Crystal & Symmetry & Case & Method & Remark & Result \\
\hline
Hf$_3$Ta$_3$NbC$_7$ & P1 & point defect $\mathrm{v_{Ta}}$[0] (site 3 of 3), 28-atom host supercell & r2SCAN+D3(BJ) & - & DOS near E$_F$ (about ±0.4 eV) 0.206 states/eV per atom \\
PtAu$_3$ & P-6m2 & point defect $\mathrm{Pd_{Pt}}$, 1 in every 9 substituted & DFT-r2SCAN & doubtful & DOS near E$_F$ (about ±0.4 eV) 0.406 states/eV per atom \\
Mg$_2$IrAl$_3$ & R-3m & point defect $\mathrm{Mn_{Ir}}$, 1 in every 8 substituted & DFT (LDA) & - & DOS near E$_F$ (about ±0.4 eV) 0.389 states/eV per atom; spin polarization ratio near the Fermi energy -3.06 %; net spin magnetic moment per cell 1.969 Bohr magnetons; maximum site-projected spin moment 2.043 Bohr magnetons \\
Mg$_3$Ga & Pmmn & point defect $\mathrm{Al_{Ga}}$, 1 in every 8 substituted & DFT-PBEsol & doubtful & DOS near E$_F$ (about ±0.4 eV) 0.413 states/eV per atom \\
Sc$_3$CuO & Cmcm & point defect $\mathrm{v_{Cu}}$[0], 30-atom host supercell & HSE12 & - & DOS near E$_F$ (about ±0.4 eV) 0.493 states/eV per atom \\
Ta$_2$Nb$_2$VN$_5$ & P-6m2 & neutral vanadium-on-Ta antisite defect, 40-atom host supercell & DFT-HSE06 & - & DOS near E$_F$ (about ±0.4 eV) 0.047 states/eV per atom \\
BiSb$_2$Te$_4$ & R-3m & - & DFT-r2SCAN & doubtful & DOS near E$_F$ (about ±0.4 eV) 0.451 states/eV per atom \\
Ba$_3$Nb$_4$O$_{12}$ & Im-3m & point defect $\mathrm{v_{Nb}}$[0], 38-atom host supercell & DFT-HSE06 & - & DOS near E$_F$ (about ±0.4 eV) 0.169 states/eV per atom \\
TiCr$_3$C$_2$N$_2$ & C2/m & - & DFT-PBEsol & doubtful: it relaxed to a cell whose proportions differ from the given one's by over 8% & DOS near E$_F$ (about ±0.4 eV) 0.480 states/eV per atom \\
NbWS$_2$Se$_2$ & Cm & point defect $\mathrm{As_{S}}$ (site 3 of 4), 1 in every 8 substituted & optB88-vdW & - & DOS near E$_F$ (about ±0.4 eV) 0.484 states/eV per atom \\
TiGaAl & I4$_1$/amd & point defect $\mathrm{Ti_{Al}}$[0], 24-atom host supercell & MGGAC & - & DOS near E$_F$ (about ±0.4 eV) 0.478 states/eV per atom \\
Mo2CrMn3 & R-3m & Ni substituting for Cr, 1 in 4 & DFT-HSE06 & - & DOS near E$_F$ (about ±0.4 eV) 0.779 states/eV per atom \\
YPd5Te & P4/mmm & La substituting for Y, 1 in 4 & DFT-r2SCAN & - & DOS near E$_F$ (about ±0.4 eV) 0.352 states/eV per atom \\
V3Al & P4/mmm & Ta substituting for V (9-fold site), 4.17% Ta & mTASK & - & DOS near E$_F$ (about ±0.4 eV) 0.719 states/eV per atom \\
ScCoBN & P4/nmm & point defect $\mathrm{Bi_{Sc}}$, 1 in every 8 substituted & mBEEF & - & DOS near E$_F$ (about ±0.4 eV) 0.293 states/eV per atom \\
ZrTa$_2$N & P4/nmm & point defect $\mathrm{O_{N}}$, 1 in every 8 substituted & DFT-HSE06 & - & DOS near E$_F$ (about ±0.4 eV) 0.493 states/eV per atom \\
TiRhCoZn & F-43m & point defect $\mathrm{Rh_{Co}}$[0], 32-atom host supercell & DFT-r2SCAN & - & DOS near E$_F$ (about ±0.4 eV) 0.260 states/eV per atom \\
Ti$_2$TaNi$_2$Al$_5$ & P4/mbm & - & DFT-r2SCAN & - & DOS near E$_F$ (about ±0.4 eV) 0.591 states/eV per atom \\
Ti$_3$RuPd$_4$ & P4/mmm & - & DFT-HSE06 & - & DOS near E$_F$ (about ±0.4 eV) 0.340 states/eV per atom \\
Sr$_2$PdNi$_3$As$_4$ & P-4m2 & point defect $\mathrm{As_{i}}$[0], 30-atom host supercell & DFT-HSE06 & - & DOS near E$_F$ (about ±0.4 eV) 0.346 states/eV per atom \\
Ti$_4$Ga$_5$Sn & P4/m & point defect $\mathrm{Hg_{Ga}}$ (next to 5 Ga, 1 Sn and 6 Ti), 1 in every 15 substituted & DFT-PBEsol & - & DOS near E$_F$ (about ±0.4 eV) 0.561 states/eV per atom \\
TiMoAl4 & I-4m2 & V substituting for Mo, 1 in 4 & DFT-r2SCAN & - & DOS near E$_F$ (about ±0.4 eV) 0.565 states/eV per atom \\
CoTe & P4/nmm & point defect $\mathrm{Br_{Te}}$, 1 in every 16 substituted & DFT-HSE06 & - & DOS near E$_F$ (about ±0.4 eV) 0.532 states/eV per atom \\
WCo$_4$NiSi$_9$ & R3m & - & AM05 & - & DOS near E$_F$ (about ±0.4 eV) 0.322 states/eV per atom \\